Simulation summary

We ran AM05 on BeMg2TeSeS (#8) and found that its me* is 0.25 m₀.
When an atomically thin sheet of NiCl2 (#186) (1-layer) is calculated with LDA (remark: doubtful), the me* is 1.07 m₀.
When CdZnSiGeAs4 (#82) is calculated with LDA+U, the me* is 0.04 m₀.
When AsS2 (#5) is calculated with r2SCAN+D3(BJ), the me* is 1.29 m₀.